According to transition-state theory on r2SCAN+rVV10 (no better than guessing on published processes), the initial uptake of bis(cyclopentadienyl)cobalt after the inhibitor aniline (100 Pa; a layer with a one-molecule gap in each cell wherever it stays) on bare Cu(111) versus methylated amorphous SiO2 (a model of SiOCH), with 2.8 Si-CH3 and 1.4 OH per nm² (precursor at 10 Pa) (remark: this method missed its lab check on sticking probabilities; first steps on ideal surfaces, not a film's selectivity; one patch of a glass that a learned potential made; the slab may have a lower form; this approach missed its lab check on selectivity; uptake on Cu(111) is rough; uptake on SiOCH is rough) has a log10 of the relative uptake rate on Cu(111) versus SiOCH at 150 °C of -21.4, a log10 of the relative uptake rate on Cu(111) versus SiOCH at 250 °C of -17.5 and a log10 of the relative uptake rate on Cu(111) versus SiOCH at 350 °C of 4.8.